Calculated properties

At the DFT (r2SCAN) level, alpha-TeO<sub>2</sub> (-3% equibiaxial strain in (110), other strain components zero) shows a ⟨d<sub>NN</sub>⟩ of 1.890 Å, a shortest O–X distance (X in the first shell) of 1.889 Å and a longest O bond length in the first coordination shell of 2.127 Å.
At the DFT (r2SCAN) level, Zr<sub>8</sub>Ni<sub>3</sub>Ge (P422) (fixed Zr<sub>8</sub>Si<sub>3</sub>Ge cell) shows a ⟨d<sub>NN</sub>⟩ of 2.740 Å and a mean distance d<sub>avg</sub> of the 10 nearest atoms from the Ni site of 2.780 Å.
At the DFT (r2SCAN) level, Mn<sub>2</sub>P (I4/mcm) (+2.4% shear, axes [001] and [110]) shows a ⟨d<sub>NN</sub>⟩ of 2.248 Å, a shortest P–X distance (X in the first shell) of 2.244 Å and a longest P bond length in the first coordination shell of 2.404 Å.
At the r²SCAN+D3(BJ) level, sudovikovite (PtSe<sub>2</sub>) (+1.5% shear, axes [11-20] and [0001]) shows a ⟨d<sub>NN</sub>⟩ of 2.511 Å, a shortest Pt–X distance (X in the first shell) of 2.511 Å and a longest Pt bond length in the first coordination shell of 2.515 Å.
At the DFT (r2SCAN) level, Ti<sub>2</sub>AlCu (P4/mmm) (fixed Ti<sub>2</sub>AlAg cell) shows a ⟨d<sub>NN</sub>⟩ of 2.785 Å and a mean distance d<sub>avg</sub> of the 12 nearest atoms from the Cu site of 2.852 Å.
At the DFT (r2SCAN) level, Cu2GaAlOSe3 (P1) (on the lattice of Cu2InAlOSe3) shows a ⟨d<sub>NN</sub>⟩ of 2.099 Å and an average distance from the Ga site to its first coordination shell of 1.879 Å.
According to DFT (PBEsol), MgAl<sub>5</sub> (P-62m) (fixed MgGa<sub>5</sub> cell) has a ⟨d<sub>NN</sub>⟩ of 2.889 Å and a mean distance d<sub>avg</sub> of the 12 nearest atoms from the Al site of 2.944 Å.
According to DFT (r2SCAN), Ta<sub>2</sub>HfC<sub>2</sub>Si (I4mm) (fixed Ta<sub>2</sub>NbC<sub>2</sub>Si cell) has a ⟨d<sub>NN</sub>⟩ of 2.258 Å and a mean distance d<sub>avg</sub> of the 5 nearest atoms from the Hf site of 2.207 Å.